formula	space group	theory	isotropic shear modulus μ (Hill approximation) [GPa]	VRH-averaged elastic modulus E [GPa]	elastic stiffness coefficient c11 [GPa]	elastic stiffness coefficient c12 [GPa]	elastic stiffness coefficient c13 [GPa]	elastic stiffness coefficient c33 [GPa]
CoIn2	I4/mcm	DFT (PBEsol)	46.84	108.5	135.8	63.44	10.86	75.94
ScAgSe2	P-3m1	PET-OMAD-S (machine-learned potential)	21.49	58.55	108.4	50.11	53.75	105.9